DFT results

Q: What does HSE06 give for monoclinic NaAs (#14)?
A: The theoretical VBM–CBM gap is 1.22 eV.

Q: What does r²SCAN+D4 give for Te4S2O13 (Pm)?
A: The cell volume per atom is 15.2 A^3/atom.

Q: What does r2SCAN give for GaAlP2 (I-42d)?
A: The cell volume per atom is 20.4 A^3/atom.

Q: What does r2SCAN give for trigonal BaSi₂B₂O₈ (#147)?
A: The mass density is 3.61 g cm⁻³ and the cohesive energy is 6.53 eV per atom.